{"compound": "thermal ALD of Ru on Ru(0001) from Ru(C6H6)(tmm), then O2, then H2", "system": "doses: 10 Pa for 2 s then 100 Pa for 10 s then 100 Pa for 10 s, with 5 s purges, tmm: trimethylenemethane", "method": "a mean-field microkinetic model on r2SCAN+rVV10//rev-vdW-DF2 (worse than guessing on published processes)", "remark": "this model missed its lab check; the model has no sink for the precursor's carbon, so any that stays limits growth; no growth of Ru, with solid RuO2 favoured; that may be false, as this functional puts deposition too far uphill", "net Ru GPC at 100 °C [atoms/nm²]": 0.00}